Computed values

Compound & Symmetry & Theory & Remark & Formation energy [eV/atom] & measured \\
\hline
C40 VSi2 & - & PBEsol & - & -0.59 & formation enthalpy -125.6 kJ/mol (hexagonal) \\
Bi2Mo2O9 & P21/c & HSE06+D3 & D3 may have made this false & -1.67 & - \\
HoPt3 & Pm-3m, No. 221 & revTPSS & - & -1.02 & - \\
CdI2-type VCl2 & P-3m1, No. 164 & r2SCAN+D4 & - & -1.76 & formation enthalpy -1.56 eV/atom (298 K) \\